Computed values

Within PBEsol, KAg2VO4 in I-42m (at 2.5 GPa) (remark: doubtful) is found to have an ε∞ (isotropic average) of 5.654 and a n_avg (long-wavelength limit, mean over directions) of 2.378.
ordered Zr₁.₅Ti₀.₅N₂O in Amm2 was studied in r2SCAN+D3(BJ)-ATM, where its ε∞ (isotropic average) equals 5.821 and its n_avg (long-wavelength limit, mean over directions) equals 2.413.